r²SCAN predicts that Cs2K2Cd3O5 (space group No. 2) (element: O) has an average O 1s screening shift of 0.94 eV.